DFT results

Calculations on orthorhombic Sr$_{2}$NiRhSn$_{4}$ (Amm2) with r2SCAN meta-GGA yield an elastic constant (C11) of 104 GPa, an elastic constant (C12) of 67.5 GPa, an elastic constant (C13) of 32.1 GPa, an elastic constant (C22) of 117 GPa, an elastic constant (C23) of 38.9 GPa and an elastic constant (C33) of 72.5 GPa.
Calculations on tetragonal BaMg$_{2}$ZnGa (I4mm) with r2SCAN meta-GGA yield an elastic constant (C11) of 79.2 GPa, an elastic constant (C12) of 10.4 GPa, an elastic constant (C13) of 28.2 GPa, an elastic constant (C33) of 51.5 GPa, an elastic constant (C44) of 25.9 GPa and an elastic constant (C66) of 21.1 GPa.
Calculations on orthorhombic MoCr$_{2}$Ir$_{5}$ (Fmm2) with r2SCAN meta-GGA yield an elastic constant (C11) of 586 GPa, an elastic constant (C12) of 147 GPa, an elastic constant (C13) of 166 GPa, an elastic constant (C22) of 550 GPa, an elastic constant (C23) of 172 GPa and an elastic constant (C33) of 543 GPa.
With r2SCAN meta-GGA, we obtain for tetragonal La$_{2}$Ir$_{3}$AgAs$_{4}$ (P-4m2) an elastic constant (C11) of 206 GPa, an elastic constant (C12) of 95.9 GPa, an elastic constant (C13) of 112 GPa, an elastic constant (C33) of 209 GPa, an elastic constant (C44) of 54.9 GPa and an elastic constant (C66) of 38.4 GPa.
Calculations on orthorhombic TiIr (Cmmm) with r2SCAN meta-GGA yield an elastic constant (C11) of 367 GPa, an elastic constant (C12) of 201 GPa, an elastic constant (C13) of 146 GPa, an elastic constant (C22) of 383 GPa, an elastic constant (C23) of 144 GPa and an elastic constant (C33) of 444 GPa.
With r2SCAN meta-GGA, we obtain for monoclinic La$_{2}$AuAs$_{2}$O (C2/m) (remark: elastically unstable) an elastic constant (C44) of 21.3 GPa, an elastic constant (C55) of 25.4 GPa, an elastic constant (C66) of 15.4 GPa, an elastic constant (C15) of -14.9 GPa, an elastic constant (C25) of 1.1 GPa and an elastic constant (C35) of 0.7 GPa.
Calculations on tetragonal Ir$_{5}$Zn$_{2}$GaB$_{2}$ (P4/mbm) with r2SCAN meta-GGA yield an elastic constant (C11) of 383 GPa, an elastic constant (C12) of 199 GPa, an elastic constant (C13) of 162 GPa, an elastic constant (C33) of 503 GPa, an elastic constant (C44) of 94.6 GPa and an elastic constant (C66) of 107 GPa.
Calculations on calcium ferrite-type MgAl$_{2}$O$_{4}$ with r2SCAN meta-GGA yield an elastic constant (C44) of 131 GPa, an elastic constant (C55) of 121 GPa and an elastic constant (C66) of 97.5 GPa.
Calculations on monoclinic Y$_{4}$PtAsTe$_{2}$ (P2/m) with r2SCAN+rVV10 yield an elastic constant (C44) of 50.2 GPa, an elastic constant (C55) of 44.1 GPa, an elastic constant (C66) of 36.6 GPa, an elastic constant (C15) of -14.0 GPa, an elastic constant (C25) of 16.8 GPa and an elastic constant (C35) of 2.2 GPa.
With r2SCAN meta-GGA, we obtain for YSc4Zr (Amm2) an elastic constant (C11) of 110 GPa, an elastic constant (C12) of 26.7 GPa, an elastic constant (C13) of 29.4 GPa, an elastic constant (C22) of 109 GPa, an elastic constant (C23) of 40.4 GPa and an elastic constant (C33) of 104 GPa.
Calculations on tetragonal CaPd$_{6}$Sb (P4/mmm) with r2SCAN meta-GGA yield an elastic constant (C11) of 168 GPa, an elastic constant (C12) of 106 GPa, an elastic constant (C13) of 113 GPa, an elastic constant (C33) of 169 GPa, an elastic constant (C44) of 64.9 GPa and an elastic constant (C66) of 49.9 GPa.
Calculations on Y2AuSi (Amm2) with r2SCAN meta-GGA yield an elastic constant (C44) of 42.4 GPa, an elastic constant (C55) of 61.0 GPa and an elastic constant (C66) of 70.9 GPa.
With r2SCAN meta-GGA, we obtain for orthorhombic CsNb$_{4}$Cl$_{11}$ (Pmma) an elastic constant (C11) of 78.0 GPa, an elastic constant (C12) of 21.3 GPa, an elastic constant (C13) of 11.5 GPa, an elastic constant (C22) of 76.9 GPa, an elastic constant (C23) of 7.1 GPa and an elastic constant (C33) of 18.1 GPa.
With r2SCAN meta-GGA, we obtain for monoclinic Gd$_{2}$Mo$_{2}$C$_{3}$ (C2/m) an elastic constant (C44) of 95.8 GPa, an elastic constant (C55) of 105 GPa, an elastic constant (C66) of 106 GPa, an elastic constant (C15) of 19.2 GPa, an elastic constant (C25) of 3.5 GPa and an elastic constant (C35) of 48.1 GPa.
Calculations on monoclinic Ba$_{2}$SnBiAs (P2$_{1}$/m) with r2SCAN+rVV10 (remark: elastically unstable) yield an elastic constant (C11) of 32.9 GPa, an elastic constant (C12) of 20.4 GPa, an elastic constant (C13) of 21.9 GPa, an elastic constant (C22) of 45.1 GPa, an elastic constant (C23) of 21.2 GPa and an elastic constant (C33) of 33.1 GPa.
Calculations on monoclinic C$_{7}$H$_{5}$O$_{2}$Cl (P2$_{1}$) with r2SCAN+rVV10 yield an elastic constant (C44) of 5.2 GPa, an elastic constant (C55) of 2.5 GPa, an elastic constant (C66) of 7.1 GPa, an elastic constant (C15) of 0.3 GPa, an elastic constant (C25) of 1.4 GPa and an elastic constant (C35) of -4.3 GPa.
With r2SCAN meta-GGA, we obtain for ScNiCuIn (F-43m) an elastic constant (C11) of 162 GPa, an elastic constant (C12) of 98.7 GPa and an elastic constant (C44) of 74.8 GPa.
With r2SCAN+rVV10, we obtain for monoclinic Ru$_{2}$Te$_{3}$Se (Pm) an elastic constant (C46) of 13.2 GPa.
Calculations on Pd2CuIn4 (R-3m) with r2SCAN meta-GGA yield an elastic constant (C11) of 92.3 GPa, an elastic constant (C12) of 80.9 GPa, an elastic constant (C13) of 74.7 GPa, an elastic constant (C33) of 122 GPa, an elastic constant (C44) of 29.2 GPa and an elastic constant (C14) of 1.6 GPa.
Calculations on hexagonal Ru (P6$_{3}$/mmc) with r2SCAN meta-GGA yield an elastic constant (C11) of 618 GPa, an elastic constant (C12) of 202 GPa, an elastic constant (C13) of 180 GPa, an elastic constant (C33) of 666 GPa and an elastic constant (C44) of 177 GPa.
With r2SCAN meta-GGA, we obtain for monoclinic Ca$_{3}$Rh$_{2}$Ge$_{4}$ (C2/m) an elastic constant (C44) of 36.8 GPa, an elastic constant (C55) of 41.8 GPa, an elastic constant (C66) of 51.0 GPa, an elastic constant (C15) of 9.7 GPa, an elastic constant (C25) of -7.6 GPa and an elastic constant (C35) of -18.2 GPa.
Calculations on monoclinic C$_{10}$H$_{8}$Cl$_{2}$HgN$_{2}$S$_{2}$ (C2/c) with r2SCAN+rVV10 yield an elastic constant (C44) of 12.8 GPa, an elastic constant (C55) of 3.2 GPa, an elastic constant (C66) of 1.0 GPa, an elastic constant (C15) of 1.0 GPa, an elastic constant (C25) of -0.4 GPa and an elastic constant (C35) of 2.8 GPa.
Calculations on Na3GaF6 (P21/c) with r2SCAN meta-GGA yield an elastic constant (C11) of 89.8 GPa, an elastic constant (C12) of 41.9 GPa, an elastic constant (C13) of 29.9 GPa, an elastic constant (C22) of 109 GPa, an elastic constant (C23) of 32.1 GPa and an elastic constant (C33) of 93.5 GPa.
With r2SCAN meta-GGA, we obtain for orthorhombic Ca$_{2}$AgGeSi$_{2}$ (Fmmm) an elastic constant (C11) of 179 GPa, an elastic constant (C12) of 20.4 GPa, an elastic constant (C13) of 49.3 GPa, an elastic constant (C22) of 87.8 GPa, an elastic constant (C23) of 21.0 GPa and an elastic constant (C33) of 182 GPa.